compound  symmetry  method  remark  result
HfNi5Al4  P4/mmm  MACE-MPA-0 (machine-learned potential)  -  shear modulus (Hill average) 66.28 GPa; Young's modulus (Hill average) 175.0 GPa; elastic constant C11 203.8 GPa; elastic constant C12 139.2 GPa; elastic constant C13 135.7 GPa; elastic constant C33 232.7 GPa
In₄Al₂AsPSb₄  C2, no. 5  PBEsol  -  shear modulus (Hill average) 24.60 GPa; Young's modulus (Hill average) 63.62 GPa; highest zone-centre vibration of the computed cell 337.1 cm⁻¹; energy of mixing from In2AlPSb2 and In2AlAsSb2 in the Imm2 structure -0.658 meV/atom; Poisson's ratio (Hill average) 0.293; Vickers hardness (empirical estimate) 3.715 GPa
CsK₂Cu₃As₂  R-3m, no. 166  PET-OMat-S (machine-learned potential)  -  shear modulus (Hill average) 11.03 GPa; Young's modulus (Hill average) 28.54 GPa; elastic constant C11 35.75 GPa; elastic constant C12 13.35 GPa; elastic constant C13 18.22 GPa; elastic constant C33 37.69 GPa
SrTiIrGa  F-43m  SevenNet-l3i5 (machine-learned potential)  -  shear modulus (Hill average) 31.84 GPa; Young's modulus (Hill average) 87.74 GPa; elastic constant C11 145.5 GPa; elastic constant C12 106.6 GPa; elastic constant C44 44.31 GPa; Poisson's ratio (Hill average) 0.378
CsRbCd2As2  P4mm  PET-MAD-S 1.6 (machine-learned potential)  -  shear modulus (Hill average) 13.38 GPa; Young's modulus (Hill average) 33.07 GPa; elastic constant C11 50.94 GPa; elastic constant C12 8.40 GPa; elastic constant C13 12.63 GPa; elastic constant C33 25.75 GPa
full-Heusler Sr₂AuBi  -  r2SCAN  -  shear modulus (Hill average) 22.02 GPa; Young's modulus (Hill average) 55.52 GPa; elastic constant C11 83.72 GPa; elastic constant C12 16.15 GPa; elastic constant C44 16.42 GPa
BaMg₂P₂  I4/mmm, no. 139  PBEsol  -  shear modulus (Hill average) 27.14 GPa; Young's modulus (Hill average) 68.63 GPa; elastic constant C11 115.2 GPa; elastic constant C12 14.23 GPa; elastic constant C13 27.13 GPa
Cs₃LaSc₂S₆  Cm, no. 8  PET-MAD-S 1.6+D3(BJ) (machine-learned potential)  -  shear modulus (Hill average) 26.73 GPa; Young's modulus (Hill average) 67.37 GPa; highest zone-centre vibration of the computed cell 299.2 cm⁻¹; energy of mixing from CsScS2 and CsLaS2 in the R3m structure 22.07 meV/atom; Poisson's ratio (Hill average) 0.260; longitudinal speed of sound in a polycrystal 4.483 km/s
TiCo₅  Cmmm, no. 65  PET-OMat-S (machine-learned potential)  -  shear modulus (Hill average) 83.97 GPa; Young's modulus (Hill average) 216.2 GPa; Poisson's ratio (Hill average) 0.288; longitudinal speed of sound in a polycrystal 5.817 km/s; transverse speed of sound in a polycrystal 3.176 km/s; elastic Debye temperature 468.7 K
TaSc₂Ru₃  P4/mmm, no. 123  PET-MAD-S 1.6 (machine-learned potential)  -  shear modulus (Hill average) 91.08 GPa; Young's modulus (Hill average) 227.1 GPa; elastic constant C11 343.4 GPa; elastic constant C12 70.44 GPa; elastic constant C13 52.41 GPa; elastic constant C33 310.8 GPa
Pb₅SSe₂Te₂  R3m, no. 160  PET-MAD-S 1.6 (machine-learned potential)  -  shear modulus (Hill average) 22.25 GPa; Young's modulus (Hill average) 57.26 GPa; Poisson's ratio (Hill average) 0.287; longitudinal speed of sound in a polycrystal 3.070 km/s; transverse speed of sound in a polycrystal 1.678 km/s; elastic Debye temperature 177.1 K
CGe₂Pb₃Si₂  Cm, no. 8  PET-MAD-S 1.6 (machine-learned potential)  -  shear modulus (Hill average) 29.56 GPa; Young's modulus (Hill average) 76.44 GPa; highest zone-centre vibration of the computed cell 682.7 cm⁻¹; energy of mixing from CGe2Si5 and CGe2Pb5 in the I-42m structure 134.7 meV/atom; Poisson's ratio (Hill average) 0.293; longitudinal speed of sound in a polycrystal 3.801 km/s
CrPt₂Pd  P4/mmm, no. 123  MACE-MPA-0 (machine-learned potential)  -  shear modulus (Hill average) 95.64 GPa; Young's modulus (Hill average) 250.1 GPa; elastic constant C11 312.8 GPa; elastic constant C12 176.8 GPa; elastic constant C13 167.9 GPa; elastic constant C33 299.5 GPa
CaLa₂SnO₆  R3, no. 146  MACE-MPA-0 (machine-learned potential)  -  shear modulus (Hill average) 50.92 GPa; Young's modulus (Hill average) 130.2 GPa; elastic constant C11 199.6 GPa; elastic constant C12 95.21 GPa; elastic constant C13 55.26 GPa; elastic constant C33 118.3 GPa
TiIrRhIn  I-4m2, no. 119  PET-OMAD-S (machine-learned potential)  -  shear modulus (Hill average) 82.39 GPa; Young's modulus (Hill average) 217.8 GPa; elastic constant C11 280.3 GPa; elastic constant C12 152.1 GPa; elastic constant C13 173.4 GPa; elastic constant C33 273.8 GPa
SrC₆  R-3m, no. 166  PET-OMat-S (machine-learned potential)  -  shear modulus (Hill average) 125.3 GPa; Young's modulus (Hill average) 299.2 GPa; elastic constant C11 604.1 GPa; elastic constant C12 122.1 GPa; elastic constant C13 24.74 GPa; elastic constant C33 184.3 GPa
ZrCrAu₈  P4/m, no. 83  PET-OMat-S (machine-learned potential)  -  shear modulus (Hill average) 36.21 GPa; Young's modulus (Hill average) 98.40 GPa; elastic constant C11 145.4 GPa; elastic constant C12 90.32 GPa; elastic constant C13 104.9 GPa; elastic constant C33 160.7 GPa
CaAs₂  P2₁/m, no. 11  SevenNet-0 (machine-learned potential)  doubtful: it relaxed to a cell whose proportions differ from the given one's by over 8%  shear modulus (Hill average) 19.02 GPa; Young's modulus (Hill average) 49.52 GPa; Poisson's ratio (Hill average) 0.302; longitudinal speed of sound in a polycrystal 3.880 km/s; transverse speed of sound in a polycrystal 2.067 km/s; elastic Debye temperature 239.7 K
W₂Re  Cmmm, no. 65  MACE-MPA-0 (machine-learned potential)  -  shear modulus (Hill average) 129.3 GPa; Young's modulus (Hill average) 345.7 GPa; Poisson's ratio (Hill average) 0.336; longitudinal speed of sound in a polycrystal 5.169 km/s; transverse speed of sound in a polycrystal 2.566 km/s; elastic Debye temperature 343.1 K
Cs2Rb2AuI2Br  Cmmm  PET-MAD-S 1.6+D3(BJ) (machine-learned potential)  -  shear modulus (Hill average) 5.77 GPa; Young's modulus (Hill average) 14.70 GPa; highest zone-centre vibration of the computed cell 92.23 cm⁻¹; energy of mixing from Cs2Rb2AuBr3 and Cs2Rb2AuI3 in the Cmmm structure 7.801 meV/atom; Poisson's ratio (Hill average) 0.274; longitudinal speed of sound in a polycrystal 2.117 km/s
Hf₃ZrN  Pm-3m, no. 221  PET-OMAD-S (machine-learned potential)  -  shear modulus (Hill average) 58.17 GPa; Young's modulus (Hill average) 152.8 GPa; elastic constant C11 186.0 GPa; elastic constant C12 111.0 GPa; elastic constant C44 78.11 GPa; Poisson's ratio (Hill average) 0.313
BaScGeF  P4/nmm, no. 129  PBEsol  -  shear modulus (Hill average) 23.05 GPa; Young's modulus (Hill average) 58.76 GPa; elastic constant C11 90.59 GPa; elastic constant C12 23.37 GPa; elastic constant C13 32.22 GPa
Sc₃P₂Se  Immm, no. 71  MACE-MPA-0 (machine-learned potential)  -  shear modulus (Hill average) 66.31 GPa; Young's modulus (Hill average) 158.9 GPa; Poisson's ratio (Hill average) 0.198; longitudinal speed of sound in a polycrystal 6.664 km/s; transverse speed of sound in a polycrystal 4.087 km/s; elastic Debye temperature 501.4 K
BaPtPb₃  I4mm, no. 107  optB88-vdW  -  shear modulus (Hill average) 9.81 GPa; Young's modulus (Hill average) 27.45 GPa; elastic constant C11 57.82 GPa; elastic constant C12 39.38 GPa; elastic constant C13 37.93 GPa; elastic constant C33 59.39 GPa